Simulation summary

DFT (r2SCAN) gives EuMg2H6 (P4/mmm) a largest single-site spin moment (m_max) of 6.780 Bohr magnetons.

PET-OMat-S (machine-learned potential) predicts that As substituting for Te (site 1 of 2) in ScInTe2 (R3m) (1 in 14) has a substitution energy E_sub of 0.85 eV.

hybrid DFT (HSE06) gives cadmium substituting for antimony (Cd_Sb) (site 3 of 3) in a sheet of ScSb₃Se₄Te₂ (1 in 6) (remark: doubtful) an electron work function of 6.15 eV.

BEEF-vdW predicts that Br substituting for Te in Pt2Bi3Te (P-3) (1 in 6) has a substitution energy E_sub of 0.54 eV.

DFT (r2SCAN) predicts that Ag substituting for Cu (site 3 of 3) in NiCu2Zn3 (P-3m1) (1 in 12) has a unit-cell parameter a of 4.124 angstrom, a c lattice constant of 10.03 angstrom, an average distance from the dopant site to its 8 nearest neighbors of 2.610 angstrom and a relative variation of the volume per atom of 1.444 %.

DFT-PBEsol predicts that the neutral hydrogen interstitial (Hᵢ) in ZrTi₂VN₄ (F222) (32-atom cell, from the pure elements) has a formation enthalpy of 1.68 eV.

DFT-PBEsol gives the (010) facet of AcLaS₄ (Cm) (5.2 Å film) a surface energy of 0.53 J m-2.

DFT (r2SCAN) predicts that the (001) facet of IrPd₈ (I4/mmm) (7.7 Å film) has a density of states within about 0.2 eV of the Fermi energy of 1.876 states/eV per atom.

DFT (r2SCAN) gives Si substituting for Ti in delta′-Ti2N (I41/amd) (1 in 20) a substitution energy E_sub of 3.21 eV.

In the lab, undoped Nb2O5 (amorphous) shows a band gap of 3.4 eV. GW (G0W0 from r2SCAN) gives platinum substituting for niobium (Pt_Nb) in Nb₂O₅ (C2/m) (1 in 8) a computed maximum gap around the Fermi energy of 2.400 eV and a computed gap between the highest occupied and lowest unoccupied levels of 2.400 eV.

hybrid DFT (HSE06) predicts that the (110) facet of Y₄CuIn (P2₁/m) (8.3 Å film) has a density of states within about 0.2 eV of the Fermi energy of 0.696 states/eV per atom.

MACE-MPA-0 (machine-learned potential) gives Au4InSn2 (Pbam) (remark: doubtful: it relaxed to a cell whose proportions differ from the given one's by over 8%) a formation enthalpy of -0.12 eV atom⁻¹.

HISS predicts that the (010) surface of CdZn4S2Te3 (Cm) (6.2 Å film) has a computed band gap E_g of 3.06 eV.

PBEsol+DMFT predicts that Ru₇Ir₃ (P6̄m2) has a largest paramagnetic-state d-shell local moment at long times of 0.109 Bohr magnetons and an instantaneous d-shell moment (maximum over sites) of 1.585 Bohr magnetons.

rev-vdW-DF2 gives a 2D sheet of Hf₂Ti₂SnS₁₀ (C2/m) (2 layers) an ionization potential (IP) of 6.58 eV.

DFT-PBEsol gives VMo (Pm3̄m) a formation enthalpy of -0.13 eV atom⁻¹.

hybrid DFT (HSE06) gives a neutral vacancy on the silicon sublattice (V_Si) (site 2 of 3) in Sr₂Mg₅Si₃ (P4mm) (30-atom cell, from the pure elements) (remark: doubtful: it includes the strain energy of another functional's geometry) a formation enthalpy of 1.42 eV.

DFT (r2SCAN) gives a neutral copper antisite on the zinc site (Cu_Zn) (next to 10 Cu and 4 Zn) in Cu₄Zn₃ (I4/mmm) (35-atom cell, Zn-rich) a formation enthalpy of 0.44 eV.

PET-OMat-S (machine-learned potential) predicts that Al₂Mo₄W (R3m) has a formation enthalpy of -0.07 eV atom⁻¹.

As measured, Lu2O3 (Ia-3) has an electron affinity of 2 eV. r2SCAN+D3(BJ) gives the (0001) facet of Lu₂O₃ (R3̄c) (9.8 Å film) an EA of 1.02 eV.

r2SCAN+D3(BJ)-ATM predicts that silver substituting for titanium (Ag_Ti) (site 1 of 2) in hexagonal BaTiO₃ (P6₃/mmc) (1 in 6) has a net spin magnetic moment per cell of 1 Bohr magnetons and a largest single-site spin moment (m_max) of 0.393 Bohr magnetons.

SevenNet-0 (machine-learned potential) predicts that Mg2AuZn3 (R-3m) has a bulk modulus of 77 GPa.

r2SCAN+rVV10 predicts that cadmium substituting for indium (Cd_In) (8-fold site) in SrFe₂In₃ (Cmcm) (1 in 12) (remark: not the ground state) has a density of states within about 0.4 eV of the Fermi energy of 0.606 states/eV per atom, a spin polarization ratio near the Fermi energy of -38.25 %, a net spin magnetic moment per cell of 21.57 Bohr magnetons and a largest single-site spin moment (m_max) of 2.894 Bohr magnetons.

DFT-PBEsol predicts that the (010) facet of LaYFe₂CGe₂ (Cm) (6.0 Å film) has a surface energy of 1.99 J m-2.